Compound  System  Functional  Remark  Nuclear stopping cross section (at 196 eV) [eV Å²]  Nuclear stopping cross section (at 588 eV) [eV Å²]  Nuclear stopping cross section (at 1960 eV) [eV Å²]  Nuclear stopping cross section (at 5880 eV) [eV Å²]
an isolated pair of neutral Ga and Ge atoms  lowest electronic state found, classical scattering by the repulsive part of the potential, Ga striking Ge at rest, by laboratory energy  scalar-relativistic r2SCAN  not checked against measurements  358  686  1270  1950